amorphous InGaZnO4, O atom (of a hydroxyl; neighbours Zn at 2.08 Å (which has 4 O), Ga at 2.13 Å (5 O), In at 2.18 Å (5 O); H at 0.974 Å; 0.97 Å from the defect) at interstitial H (charge +1; as a hydroxyl; nearest metals Zn at 2.5 Å, Ga at 2.5 Å, In at 2.6 Å, In at 3.4 Å and In at 3.4 Å), 1 eV broadening, energy scale calibrated to ZnO's measured peak | r2SCAN with half a core hole (remark: not checked against measurements; a learned potential made the glass) | peak cross-section of the O K-edge absorption (1st of 3 peaks): 1.09 Mb | peak cross-section of the O K-edge absorption (2nd of 3 peaks): 1.24 Mb | peak cross-section of the O K-edge absorption (3rd of 3 peaks): 1.13 Mb